Computed values

crystal & case & functional & remark & result \\
\hline
Mo((CH3)3CN)(N(CH3)2)2 adsorbed on Mo(110) & - & rev-vdW-DF2 & this method missed its lab check & energy of formation from Mo(s), CH$_4$(g), NH$_3$(g) and H$_2$(g) 3.47 eV \\
atomic H adsorbed on Ru(0001) precovered with 0.6 cymene per nm² & 1.59 nm² cell, cymene: p-cymene & r2SCAN+rVV10//rev-vdW-DF2 & the same calculation in rev-vdW-DF2 missed its lab check on clean surfaces & E$_f$ [reference species: H$_2$(g)] -0.66 eV \\
molecular O$_2$ at an interstitial site in a-InGaZnO$_4$ & at the edge of a void, where it stays an S = 1 O$_2$ molecule at net charge 0, neither O attached to a metal, electron chemical potential at the CBM, O$_2$ gas reservoir & DFT-r2SCAN & a learned potential made the glass; not checked against measurements, and a related check on crystals missed; without dispersion; one site in one model; includes a lasting rearrangement of the glass & charged-state formation energy (q = 0) 0.80 eV \\
H adatom on the Rh(111) surface with an initial CO areal density of 5.7 nm⁻² & surface cell area 1.57 nm² & r2SCAN+rVV10//rev-vdW-DF2 & the same calculation in rev-vdW-DF2 missed its lab check on clean surfaces; the slab's lower magnetic state isn't used & E$_f$ [reference species: H$_2$(g)] -0.68 eV \\